Computed values

| Formula | System | Method | Remark | Activation barrier from the adsorbed reactant [eV] | Reverse activation barrier from the separately adsorbed products [eV] |
|---|---|---|---|---|---|
| the reaction SiH3CH3* → SiH2CH3* + H* on Si-terminated CoSi2(111) precovered with 0.7 iPr-dad per nm² | 1.49 nm² cell, iPr-dad: 1,4-diisopropyl-1,4-diazabutadiene | rev-vdW-DF2 | this method missed its lab check on clean surfaces' barriers; DFT didn't follow the whole path; an earlier saddle may be higher | 0.04 | 0.96 |